Calculated properties

## hexagonal Ge1 Si1 (space group P-6m2, no. 187), (0001) biaxial strain, ε = +2.4%
PBEsol results
remark: doubtful: the gap is so narrow that the bands may be crossed or inverted
theoretical minimum vertical band gap: 0.124 eV